Simulation summary

| Crystal | Functional | Remark | Result |
|---|---|---|---|
| the reaction SiCl3I* → SiCl2I* + Cl* on Si-terminated TiSi(210) (axes b < c < a) | harmonic transition-state theory on rev-vdW-DF2 | this method missed its lab check on barriers; DFT didn't follow the whole path | log10 k_fwd (s⁻¹) at 200 °C 9.9; log10 k_fwd (s⁻¹) at 300 °C 10.3; log10 k_fwd (s⁻¹) at 400 °C 10.7; lg(k_rev/s⁻¹) at 300 °C, site-normalised, unit coverages -5.8; log10 γ at 300 °C, γ = reaction probability per gas-surface collision -0.1 |
| I-transfer step from adsorbed MoO2I to the Mo(110) surface, MoO2I* → MoO2* + I* | harmonic transition-state theory on r2SCAN+rVV10//rev-vdW-DF2 | the same calculation in rev-vdW-DF2 missed its lab check on barriers; a bond is so stretched that an adsorbate may be little more than its pieces | log10 k_fwd (s⁻¹) at 200 °C 10.9; log10 k_fwd (s⁻¹) at 300 °C 11.1; log10 k_fwd (s⁻¹) at 400 °C 11.3 |